Computed values

HSE06 run on Sr2IrCoSi2 (P-4m2) finished: N(E) within ~0.2 eV of EF = 0.361 states/eV per atom
HSE06+D3(BJ) run on Sn2PtS6 (P-3m1) finished: effective mass of electrons = 0.42 m_e
PBEsol run on TiAg2Al (P4/mmm), using the TiCu2Al cell parameters finished: calculated bandgap = 0.0 eV
PET-OMAD-S (machine-learned potential) run on Hf4Mo (Fmmm) (remark: without LO-TO splitting) finished: top zone-centre optical mode = 191 cm-1
r²SCAN run on K4Pt2Te3Se (Cm), (100) in-plane biaxial strain of +0.8% finished: volume = 32 Å^3/atom
PBEsol run on CuFe3Ni3 (R3m) finished: density ρ = 8.910 g/cc, average distance from each atom to its closest neighbor = 2.459 angstrom, lattice constant a = 2.468 angstrom, c = 43.16 angstrom, mean distance d_avg of the 12 nearest atoms from the Cu site = 2.510 angstrom
HSE06 run on K2HgSiTe4 (I-42m), [001] axis strained uniaxially by -0.75% finished: ⟨ε⊥⟩ = 0.133 %
MACE-MPA-0 (machine-learned potential) run on Ta3Cu2 (I4/mmm) (remark: without LO-TO splitting) finished: top zone-centre optical mode = 170 cm-1